Task: estimate the PW91 result for MoW2N3 (space group R32, No. 155) (R32 configuration, 58% heteroatomic pairs) (remark: doubtful: it includes the strain energy of another functional's geometry).
Answer: energy relative to the R32 order with 67% unlike pairs -1.018 meV/atom